Computed values

According to SCAN, CoW (space group Pm-3m) (cell parameters taken from CoFe) (remark: doubtful) has an average Fermi velocity of 5.943 10⁵ m/s.

According to LAK, TaNbWCu3 (space group Pm) (remark: doubtful: it includes the strain energy of another functional's geometry) has a formation energy of 0.26 eV/atom.

At the r2SCAN-L level, FeS (space group P4/nmm) (+2% [100] uniaxial strain, lateral dimensions fixed) shows an electronic DOS in a window of about ±0.2 eV centered on the Fermi energy of 0.485 states/eV per atom and an average Fermi velocity of 3.224 10⁵ m/s.

At the r2SCAN-L level, NiB (space group Cmcm) shows an electronic DOS in a window of about ±0.2 eV centered on the Fermi energy of 0.292 states/eV per atom and an average Fermi velocity of 4.643 10⁵ m/s.

According to HISS+SOC, GaAl3SbAs3 (space group P3m1) has a calculated band-gap energy of 0.81 eV.

At the r²SCAN level, ordered In0.75Ga0.25Sb0.25P0.25As0.5 (space group Cm) shows a highest phonon frequency at q = 0 for the cell used in the calculation of 311.1 1/cm and an energy of mixing ΔE_mix (reference states: In3GaP2As2 and In3GaSb2As2, both in space group Cm) of 30.73 meV/atom.

At the SCAN+rVV10 level, Zr6PtIn (space group Pm-3) shows an electronic DOS in a window of about ±0.2 eV centered on the Fermi energy of 1.058 states/eV per atom.

At the GGA-PBEsol level, ordered In0.25Al0.75P0.75As0.25 (space group Amm2) shows a highest phonon frequency at q = 0 for the cell used in the calculation of 425.5 1/cm.

According to MACE-MPA-0 (machine-learned potential), HfSiS4 (space group I41/amd) has a formation energy of -0.97 eV/atom.

According to SevenNet-0 (machine-learned potential), Ag2B (space group P63/mmc) has a volume of 14.9 A^3/atom.

At the BLYP level, InAlP2 (space group P-4m2) shows a lowest zone-centre optic mode frequency (negative when imaginary) of 62.50 1/cm.

At the r²SCAN level, AgBiSe (space group Pnma) shows a volume of 30.9 A^3/atom.

According to r2SCAN+SOC, ordered Cs0.5K0.5HS (space group Pm) (-2% (100) biaxial strain) has a calculated lowest direct band-gap energy E_dir of 3.545 eV.

According to HSE, W3Te4 (space group P63/m) has a volume of 23.8 A^3/atom.

According to SevenNet-0 (machine-learned potential), CdSn2As2 (space group R-3m) has a formation energy of -0.09 eV/atom.

According to LDA, LiBS2 (space group I-42d) has a volume of 14.0 A^3/atom.